Simulation summary

At the HSE06 level, a tin substitutional on bismuth (Sn_Bi) in CaBi2O4 (C2/m) shows an ε(+1/-1) − E_v of 2.06 eV and an E_c − ε(+1/-1) of 0.86 eV.
According to HSE06, the hydrogen interstitial (H_i) in SrS3 (P-421m) (remark: further charges may be stable) has an ε(+1/-1) − E_v of 1.15 eV and an E_c − ε(+1/-1) of 1.44 eV.